compound	system	theory	remark	result
In-Ga-Zn oxide (amorphous, 3:2:1 metal atomic ratio)	O atom (neighbours Ga at 1.93 Å (which has 4 O), Ga at 2.00 Å (5 O), In at 2.17 Å (5 O), In at 2.46 Å (5 O)), defect-free, quenched sample 8, 1 eV broadening, energy scale calibrated to ZnO's measured peak	r2SCAN with half a core hole	not checked against measurements; a learned potential made the glass	σ$_{peak}$ (O K-edge absorption, 1st of 3 peaks) 1.40 Mb; X-ray absorption cross-section σ at the 2nd of 3 O K-edge peaks 1.24 Mb; O K-edge absorption cross section at the 3rd of 3 peaks 0.44 Mb
BPSG (Si$_{28}$B$_6$P$_4$O$_{75}$ model, Si:B:P = 14:3:2)	reaction Si-O + HBr → Si-Br + H-O of one molecule with one Si-O bond, at one 1.63 Å bond picked as typical, with the attacked Si bonded to 4 O, and the leaving O to 2 Si at an angle of 141° to the bond	rev-vdW-DF2 on r2SCAN+rVV10 geometries	barely checked against measurements; the glass is a bond-switching model; probably about 0.2 eV too low, to judge by coupled cluster on molecules	E$_{TS}$ (vs. free gas + empty glass) 1.70 eV; ΔE‡ relative to the molecule's lowest minimum beside the bond 1.69 eV
amorphous Ga-Zn oxide (Ga:Zn = 5:1)	Ga atom (bonded to 4 O; 2.91 Å from the defect) at interstitial H (charge -1; as H on metal; nearest metals Zn at 1.7 Å, Ga at 1.7 Å, Zn at 2.5 Å, Ga at 2.9 Å and Ga at 3.1 Å)	HSE06 on r2SCAN geometries	such values missed their lab check; a learned potential made the glass; usually not the lowest form at this charge	quadrupole interaction constant C_Q of the ⁷¹Ga nucleus -19.3 MHz
Sc-V co-doped m-HfO$_2$ (P21/c), 9.38 cat% Sc and 9.38 cat% V	stress-free, one quasi-random Hf26Sc3V3O64 cell	r2SCAN+rVV10	not checked against measurements	calculated E$_{gap}$ (counting any defect levels) 2.1 eV
amorphous SiO$_2$ with 4.1 OH/nm²	band of the symmetric N-C stretch of CH3 bonded to N (one mode per cell) at the reacting site after the step O-H* + SiMe3(NMe2) → O-SiMe2(NMe2)* + CH4, 1.5 nm² cell	r2SCAN+rVV10	one small patch, and a learned potential made the glass; noisy force constants; the product may have lower forms	axial component of the bond's Cartesian interatomic force constant 18.3 eV/Å²; fraction of the band's vibrational character from the assigned motion 72 %
an As dangling bond (backed by two Ga and one In) with added OH near the interface of Al2O3 on In0.5Ga0.5As(110)	0.6 Å into the In0.5Ga0.5As from interface 1, the upper (110) face of In0.5Ga0.5As against Al2O3	DFT-HSE06	one site in one model; the defect moves or rebonds away from this site; the site was built around H, so may be tight; a lower structure may be missing; the passivant doesn't stay bonded at the defect; its depth differs with its charge; not checked against measurements	binding energy (positive if bound) relative to a free OH radical, charge -1 before and after 3.19 eV; OH binding energy (positive = bound), free-radical reference, Fermi level at the top of the In$_{0.5}$Ga$_{0.5}$As valence band 3.18 eV; OH-radical binding energy, positive if bound, Fermi level at the gap center of In$_{0.5}$Ga$_{0.5}$As 3.34 eV; OH removal energy to a free OH radical with E$_F$ at the In$_{0.5}$Ga$_{0.5}$As conduction-band minimum 3.60 eV
amorphous InZnO_x (In/Zn = 1/2)	O atom (bonded to 1 In and 3 Zn; 3.12 Å from the defect) at an O vacancy (charge +2; the missing O was bonded to 2 In and 2 Zn; nearest metals Zn at 2.2 Å, In at 2.5 Å, In at 2.6 Å, Zn at 2.7 Å and Zn at 3.1 Å)	DFT-r2SCAN	not checked against measurements; a learned potential made the glass; without the cell's charged background, about 0.2 eV higher per unit of positive charge; with the core hole its sign may differ	initial-state ΔBE(O 1s) vs. the O mean in the defect-free film 0.21 eV; initial-state O 1s core-level shift (CLS) from the same atom's binding energy in the pristine structure 0.34 eV
zinc-blende SiGe	substitutional phosphorus on the germanium site (PGe), an ordered alloy, charge +1, Td symmetry, local vibrational mode: the highest of 2, 3-fold degenerate	HSE06 at r2SCAN's lattice	-	vibrational wavenumber in the harmonic approximation using a cell with 64 sites and a single k point 435 cm⁻¹